Calculated properties

Crystal, Space group, Case, Method, Remark, ΔE_sub [eV]
TiSiC2, R3m, "N substituting for C (next to 1 Si and 3 Ti), 1 in 14", MS2, doubtful: it includes the strain energy of another functional's geometry, -2.5